- amorphous In-Ga-Zn-O (In:Ga:Zn = 1:3:6), O atom (bonded to 1 Ga and 3 Zn; 3.10 Å from the defect) at an O vacancy (charge +2; the missing O was bonded to 1 Ga and 2 Zn; nearest metals Zn at 2.3 Å, Zn at 2.4 Å, Ga at 2.5 Å, Zn at 2.9 Å and Ga at 3.0 Å): r2SCAN (remark: not checked against measurements; a learned potential made the glass; without the cell's charged background, about 0.2 eV higher per unit of positive charge; with the core hole its sign may differ) ΔEB(O 1s, initial state) with respect to the pristine-film O average 0.79 eV, initial-state oxygen 1s core-electron binding energy minus that of the same atom without the defect 0.34 eV
- amorphous In-Ga-Zn-O (In:Ga:Zn = 2:1:3), O atom (bonded to 2 In and 2 Zn; 2.35 Å from the defect) at interstitial H (charge -1; as H on metal; nearest metals Zn at 1.9 Å, In at 1.9 Å, Zn at 2.1 Å, Zn at 2.2 Å and In at 3.4 Å): r2SCAN (remark: not checked against measurements; a learned potential made the glass; usually not the lowest form at this charge; includes a lasting rearrangement of the glass; without the cell's charged background, about 0.2 eV higher per unit of positive charge; with the core hole its sign may differ) ΔEB(O 1s, initial state) with respect to the pristine-film O average -0.22 eV, initial-state oxygen 1s core-electron binding energy minus that of the same atom without the defect -0.22 eV
- In-Zn-O in the amorphous phase (In:Zn at. ratio 1:5), O atom (neighbours Zn at 1.90 Å (which has 4 O), Zn at 2.02 Å (3 O), In at 2.10 Å (6 O), In at 2.37 Å (4 O); 3.08 Å from the defect) at an O vacancy holding one H (charge -1; as H on metal; the missing O was bonded to 4 Zn; nearest metals Zn at 1.9 Å, Zn at 1.9 Å, Zn at 2.0 Å, Zn at 2.5 Å and In at 3.0 Å): r2SCAN (remark: not checked against measurements; a learned potential made the glass; it may ionize in a larger cell; metals trap two of the electrons, and in HSE06 such forms are almost never as stable as charge +1; without the cell's charged background, about 0.2 eV higher per unit of positive charge; with the core hole its sign may differ) ΔEB(O 1s, initial state) with respect to the pristine-film O average -0.54 eV, initial-state oxygen 1s core-electron binding energy minus that of the same atom without the defect -0.50 eV
- amorphous In-Ga-Zn-O (In:Ga:Zn = 2:1:2), O atom (bonded to 1 In and 3 Zn; 3.33 Å from the defect) at an O vacancy (charge +2; the missing O was bonded to 2 In and 1 Ga; nearest metals Ga at 2.0 Å, In at 2.4 Å, In at 2.4 Å, Zn at 3.1 Å and Ga at 3.3 Å): r2SCAN (remark: not checked against measurements; a learned potential made the glass; without the cell's charged background, about 0.2 eV higher per unit of positive charge; with the core hole its sign may differ) ΔEB(O 1s, initial state) with respect to the pristine-film O average 0.71 eV, initial-state oxygen 1s core-electron binding energy minus that of the same atom without the defect 0.28 eV
- In-Ga-O in the amorphous phase (In:Ga at. ratio 1:1), O atom (of a hydroxyl; neighbours Ga at 2.15 Å (which has 5 O), In at 2.16 Å (5 O), In at 2.35 Å (6 O); H at 0.979 Å; 0.98 Å from the defect) at interstitial H (charge +1; as a hydroxyl; nearest metals Ga at 2.5 Å, In at 2.6 Å, In at 2.9 Å, Ga at 3.1 Å and Ga at 3.2 Å): r2SCAN (remark: not checked against measurements; a learned potential made the glass; without the cell's charged background, about 0.2 eV higher per unit of positive charge; with the core hole its sign may differ) ΔEB(O 1s, initial state) with respect to the pristine-film O average 0.77 eV, initial-state oxygen 1s core-electron binding energy minus that of the same atom without the defect 1.57 eV
- amorphous InGaZnO4, O atom (bonded to 2 Ga and 1 Zn; 3.71 Å from the defect) at an O vacancy holding one H (charge -1; as H on metal; the missing O was bonded to 2 Ga and 1 Zn; nearest metals Ga at 1.5 Å, Ga at 1.5 Å, Zn at 2.0 Å, Zn at 3.8 Å and In at 3.8 Å): r2SCAN (remark: not checked against measurements; a learned potential made the glass; metals trap two of the electrons, and in HSE06 such forms are almost never as stable as charge +1; without the cell's charged background, about 0.2 eV higher per unit of positive charge; with the core hole its sign may differ) ΔEB(O 1s, initial state) with respect to the pristine-film O average 0.30 eV, initial-state oxygen 1s core-electron binding energy minus that of the same atom without the defect 0.00 eV
- In-Ga-O in the amorphous phase (In:Ga at. ratio 2:1), O atom (bonded to 3 In and 1 Ga; 3.23 Å from the defect) at interstitial H (charge +1; as a hydroxyl; nearest metals In at 2.5 Å, In at 2.6 Å, Ga at 2.6 Å, In at 3.0 Å and In at 3.3 Å): r2SCAN (remark: not checked against measurements; a learned potential made the glass; without the cell's charged background, about 0.2 eV higher per unit of positive charge; with the core hole its sign may differ) ΔEB(O 1s, initial state) with respect to the pristine-film O average 0.23 eV, initial-state oxygen 1s core-electron binding energy minus that of the same atom without the defect 0.10 eV
- amorphous In-Ga oxide (In:Ga = 1:2), O atom (bonded to 3 Ga; 2.95 Å from the defect) at an O vacancy (charge 0; the missing O was bonded to 1 In and 3 Ga; nearest metals Ga at 1.6 Å, Ga at 1.7 Å, Ga at 2.3 Å, In at 2.7 Å and Ga at 3.2 Å): r2SCAN (remark: not checked against measurements; a learned potential made the glass; with the core hole its sign may differ) ΔEB(O 1s, initial state) with respect to the pristine-film O average 0.20 eV, initial-state oxygen 1s core-electron binding energy minus that of the same atom without the defect -0.20 eV
- In-Zn-O in the amorphous phase (In:Zn at. ratio 1:1), O atom (neighbours In at 2.12 Å (which has 5 O), In at 2.14 Å (5 O), Zn at 2.15 Å (4 O), In at 2.19 Å (5 O); 2.6 Å from the defect) at an O vacancy with one H 3.6 Å away (charge -1; as H on metal; the missing O was bonded to 1 In and 3 Zn; the metals nearest to the vacant site are In at 2.0 Å, Zn at 2.1 Å, In at 2.4 Å, In at 2.6 Å and Zn at 3.1 Å): r2SCAN (remark: not checked against measurements; a learned potential made the glass; it may ionize in a larger cell; metals trap two of the electrons, and in HSE06 such forms are almost never as stable as charge +1; without the cell's charged background, about 0.2 eV higher per unit of positive charge; with the core hole its sign may differ) ΔEB(O 1s, initial state) with respect to the pristine-film O average 0.57 eV, initial-state oxygen 1s core-electron binding energy minus that of the same atom without the defect 0.63 eV
- In-Zn-O in the amorphous phase (In:Zn at. ratio 1:2), O atom (bonded to 2 In and 2 Zn; 3.28 Å from the defect) at interstitial H (charge +1; as a hydroxyl; nearest metals Zn at 2.4 Å, Zn at 2.4 Å, Zn at 2.5 Å, Zn at 2.6 Å and In at 2.6 Å): r2SCAN (remark: not checked against measurements; a learned potential made the glass; without the cell's charged background, about 0.2 eV higher per unit of positive charge; with the core hole its sign may differ) ΔEB(O 1s, initial state) with respect to the pristine-film O average -0.19 eV, initial-state oxygen 1s core-electron binding energy minus that of the same atom without the defect 0.03 eV
- amorphous In-Ga-Zn oxide (In:Ga:Zn = 3:2:1), O atom (neighbours Ga at 1.88 Å (which has 4 O), Ga at 1.90 Å (5 O), In at 2.41 Å (6 O), In at 2.43 Å (5 O); 2.47 Å from the defect) at interstitial H (charge -1; as H on metal; nearest metals In at 1.8 Å, Ga at 1.9 Å, Ga at 2.3 Å, In at 2.6 Å and Ga at 3.7 Å): r2SCAN (remark: not checked against measurements; a learned potential made the glass; usually not the lowest form at this charge; includes a lasting rearrangement of the glass; without the cell's charged background, about 0.2 eV higher per unit of positive charge; with the core hole its sign may differ) ΔEB(O 1s, initial state) with respect to the pristine-film O average 0.23 eV, initial-state oxygen 1s core-electron binding energy minus that of the same atom without the defect -0.47 eV
- Ga-Zn-O in the amorphous phase (Ga:Zn at. ratio 1:2), O atom (bonded to 1 Ga and 2 Zn; 2.55 Å from the defect) at interstitial H (charge -1; as H on metal; nearest metals Zn at 1.7 Å, Zn at 1.8 Å, Zn at 1.9 Å, Zn at 2.6 Å and Zn at 3.3 Å): r2SCAN (remark: not checked against measurements; a learned potential made the glass; usually not the lowest form at this charge; without the cell's charged background, about 0.2 eV higher per unit of positive charge; with the core hole its sign may differ) ΔEB(O 1s, initial state) with respect to the pristine-film O average -0.63 eV, initial-state oxygen 1s core-electron binding energy minus that of the same atom without the defect -0.34 eV